First-principles data

HSE06 with r2SCAN's spin-orbit shift gives 1L-YOI/1L-GeSe a theoretical band gap Eg of GeSe of 1.82 eV and a theoretical band gap Eg of YOI of 4.44 eV.
HSE06 with r2SCAN's spin-orbit shift predicts that 1L-LaOCl/1L-GaTe has a theoretical band gap Eg of GaTe of 2.11 eV and a theoretical band gap Eg of LaOCl of 5.90 eV.